Task: estimate the r2SCAN-D4//ωB97X-D3(BJ) result for dissociative electron attachment to gas-phase ScI2 yielding ScI⁻ + I (remark: not checked against measurements).
Answer: thermochemical threshold Eth(0 K) 2.43 eV

Task: estimate the ωB97M-V//ωB97X-D3(BJ) result for the EI fragmentation Si(NH2)3 + e⁻ → [NH2]⁺ + Si(NH2)2 + 2e⁻ (gas phase) (remark: not checked against measurements).
Answer: thermochemical threshold Eth(0 K) 13.38 eV

Q: What does r2SCAN-D4//ωB97X-D3(BJ) give for the gas-phase dissociative ionization e⁻ + AlH3(py) → AlH3 + pyridine⁺ + 2 e⁻ (py: pyridine) (remark: not checked against measurements)?
A: The thermochemical threshold Eth(0 K) is 10.14 eV.

Task: estimate the PBE0-D3(BJ)//ωB97X-D3(BJ) result for the gas-phase dissociative ionization e⁻ + CaF2 → CaF⁺ + F + 2 e⁻ (remark: not checked against measurements).
Answer: thermochemical threshold Eth(0 K) 11.66 eV

Q: What does ωB97M-V//ωB97X-D3(BJ) give for dissociative electron attachment to gas-phase CH2ClBr yielding CH2Cl⁻ + Br (remark: not checked against measurements)?
A: The thermochemical threshold Eth(0 K) is 1.99 eV.

Q: What does CCSD(T)//ωB97X-D3(BJ) give for the gas-phase dissociative ionization e⁻ + AsH2(iPr) → AsH(iPr) + H⁺ + 2 e⁻ (remark: not checked against measurements)?
A: The thermochemical threshold Eth(0 K) is 16.70 eV.

Task: estimate the PBE0-D3(BJ)//ωB97X-D3(BJ) result for the gas-phase dissociative ionization e⁻ + IrCp(chd) → Ir(chd)⁺ + Cp + 2 e⁻ (chd: 1,3-cyclohexadiene) (remark: not checked against measurements).
Answer: thermochemical threshold Eth(0 K) 11.47 eV

Task: estimate the B2GP-PLYP-D3(BJ)//ωB97X-D3(BJ) result for the gas-phase dissociative ionization e⁻ + Sb(SiMe3) → Sb + SiMe3⁺ + 2 e⁻ (remark: not checked against measurements).
Answer: thermochemical threshold Eth(0 K) 8.49 eV

Q: What does r2SCAN-D4//ωB97X-D3(BJ) give for the gas-phase reaction e + WF3 → WF2 + F⁺ + 2e (remark: not checked against measurements; a ground state's spin is unsure)?
A: The thermochemical threshold Eth(0 K) is 23.27 eV.

Q: What does ωB97M-V//ωB97X-D3(BJ) give for the Cl⁻ + WSCl3⁺ ion-pair channel of gas-phase WSCl4 under electron impact (remark: not checked against measurements)?
A: The thermochemical threshold Eth(0 K) is 7.00 eV.

Q: What does ωB97M-V//ωB97X-D3(BJ) give for the gas-phase dissociative electron attachment e⁻ + RuF2Cl2 → RuFCl2 + F⁻ (remark: not checked against measurements; a ground state's spin is unsure)?
A: The thermochemical threshold Eth(0 K) is -0.26 eV.

Task: estimate the B2GP-PLYP-D3(BJ)//ωB97X-D3(BJ) result for the gas-phase dissociative ionization e⁻ + InMe2Et → InMe2⁺ + C2H5 + 2 e⁻ (remark: not checked against measurements).
Answer: thermochemical threshold Eth(0 K) 8.20 eV

Q: What does r2SCAN-D4//ωB97X-D3(BJ) give for the gas-phase dissociative ionization e⁻ + TeCl3 → TeCl2 + Cl⁺ + 2 e⁻ (remark: not checked against measurements)?
A: The thermochemical threshold Eth(0 K) is 14.95 eV.

Q: What does r2SCAN-D4//ωB97X-D3(BJ) give for the gas-phase electron–WHF4 collision process yielding the WF4⁺ fragment ion, a neutral H atom and 2 free electrons (remark: not checked against measurements)?
A: The thermochemical threshold Eth(0 K) is 11.12 eV.

Task: estimate the PBE0-D3(BJ)//ωB97X-D3(BJ) result for dissociative electron attachment to gas-phase C2H5F yielding C2H5⁻ + F (parent molecule: fluoroethane) (remark: not checked against measurements).
Answer: thermochemical threshold Eth(0 K) 5.08 eV

Task: estimate the CCSD(T)//ωB97X-D3(BJ) result for the gas-phase dissociative electron attachment e⁻ + PO(OMe) → PO⁻ + OCH3 (remark: not checked against measurements).
Answer: thermochemical threshold Eth(0 K) 3.26 eV

Q: What does ωB97M-V//ωB97X-D3(BJ) give for the gas-phase ion-pair formation e⁻ + VS → V⁺ + S⁻ + e⁻ (remark: not checked against measurements; unsure, as CCSD(T) disagrees)?
A: The thermochemical threshold Eth(0 K) is 8.60 eV.

Task: estimate the r2SCAN-D4//ωB97X-D3(BJ) result for the gas-phase dissociative ionization e⁻ + SiH(NEt2)2 → SiH(NEt2) + NEt2⁺ (rearranged) + 2 e⁻ (remark: not checked against measurements).
Answer: thermochemical threshold Eth(0 K) 7.46 eV

Q: What does ωB97M-V//ωB97X-D3(BJ) give for the gas-phase dissociative ionization e⁻ + CoH(chd) → Co(chd)⁺ + H + 2 e⁻ (chd: 1,3-cyclohexadiene) (remark: not checked against measurements)?
A: The thermochemical threshold Eth(0 K) is 8.78 eV.

Task: estimate the ωB97M-V//ωB97X-D3(BJ) result for the gas-phase reaction e + CF3CH2OCF2CHF2 → CHF2CFOCH2CF3 + F⁺ + 2e (parent molecule: 1,1,2,2-tetrafluoroethyl 2,2,2-trifluoroethyl ether).
Answer: thermochemical threshold Eth(0 K) 22.69 eV

Task: estimate the PBE0-D3(BJ)//ωB97X-D3(BJ) result for the gas-phase dissociative ionization e⁻ + TaCl4(OPh) → TaCl3(OPh)⁺ + Cl + 2 e⁻ (remark: not checked against measurements).
Answer: thermochemical threshold Eth(0 K) 10.28 eV

Q: What does B2GP-PLYP-D3(BJ)//ωB97X-D3(BJ) give for the F⁻ + FeF(CO)2⁺ ion-pair channel of gas-phase FeF2(CO)2 under electron impact (remark: not checked against measurements)?
A: The thermochemical threshold Eth(0 K) is 8.75 eV.

Task: estimate the B2GP-PLYP-D3(BJ)//ωB97X-D3(BJ) result for dissociative electron attachment to gas-phase CrI2 yielding I⁻ and CrI (remark: not checked against measurements).
Answer: thermochemical threshold Eth(0 K) -0.54 eV

Q: What does r2SCAN-D4//ωB97X-D3(BJ) give for dissociative electron attachment to gas-phase CH2FCF2 yielding C2HF3⁻ + H (parent molecule: 1,1,2-trifluoroethyl radical) (remark: not checked against measurements)?
A: The thermochemical threshold Eth(0 K) is 2.43 eV.